DFT results

SevenNet-0 (machine-learned potential) predicts that a N_O center (3-fold site) in orthorhombic strontium stannate (SrSnO₃) (space group Imma, #74) (1 in 24) has a substitution energy E_sub of 4.92 eV.
SCAN gives an Y_Ca center (4-fold site) in orthorhombic dicalcium stannide (1 in 16) (remark: doubtful: it includes the strain energy of another functional's geometry) a substitution energy E_sub of 0.28 eV.
DFT-r2SCAN predicts that a Si_B center in orthorhombic AlGaBAs₃ (space group C222₁, #20) (1 in 4) (remark: doubtful: it includes the strain energy of another functional's geometry) has a substitution energy E_sub of 0.58 eV.
PET-MAD-S 1.6 (machine-learned potential) predicts that Ti substituting for Hf in HfZrCN (space group P4/mmm) (1 in 8) has a substitution energy E_sub of 0.36 eV.
DFT-PBE predicts that Au substituting for Cu in CuZnS2 (space group P3m1) (under +2% of biaxial strain in the (0001) plane, 1 in 9) (remark: doubtful: it includes the strain energy of another functional's geometry) has a substitution energy E_sub of 0.74 eV.
RPBE predicts that a Sb_Zn center in rhombohedral zinc silicon arsenide (ZnSiAs₂) (space group R3m, #160) (1 in 7) (remark: doubtful: it includes the strain energy of another functional's geometry) has a substitution energy E_sub of 1.65 eV.
r²SCAN+D3(BJ) predicts that Zn substituting for Au in purple plague (AuAl2) (space group Fm-3m) (1 in 16) (remark: doubtful) has a substitution energy E_sub of 1.29 eV.
DFT-PBE gives a Zn_Ni center in tetragonal dinickel boride (Ni₂B) (space group I4/mcm, #140) (1 in 16) a substitution energy E_sub of 0.58 eV.
optB88-vdW predicts that a Sb_Te center (site 1 of 4) in trigonal Mo₃WS₄Te₄ (space group P3m1, #156) (1 in 12) (remark: doubtful: it includes the strain energy of another functional's geometry) has a substitution energy E_sub of 0.89 eV.
DFT-PBEsol predicts that a C_B center (site 1 of 3) in hP12-tungsten diboride (1 in 32) has a substitution energy E_sub of 1.78 eV.
PET-OMat-S (machine-learned potential) predicts that Hf substituting for Sc in ScGe2SbTe5 (space group P3m1) (1 in 4) (remark: doubtful: it includes the strain energy of another functional's geometry) has a substitution energy E_sub of 0.97 eV.
DFT-PBE gives As substituting for Ge in GeSi3 (space group R-3) (1 in 8) a substitution energy E_sub of 0.13 eV.
DFT-PBEsol gives a Se_P center in gallium phosphide (GaP) (1 in 16) a substitution energy E_sub of 0.85 eV.
DFT (LDA) gives a Si_Ga center (site 1 of 2) in monoclinic Al₂Ga₂InAs₅ (space group Cm, #8) (1 in 6) (remark: doubtful: it includes the strain energy of another functional's geometry) a substitution energy E_sub of 1.27 eV.
MACE-MPA-0 (machine-learned potential) gives As substituting for Pb in Ca2Au2Pb (space group P4/mbm) (1 in 6) a substitution energy E_sub of -0.13 eV.
MACE-MPA-0 (machine-learned potential) gives a B_C center (site 3 of 6) in trigonal Nb₃ZrSi₂C₆ (space group P3m1, #156) (1 in 18) a substitution energy E_sub of 1.14 eV.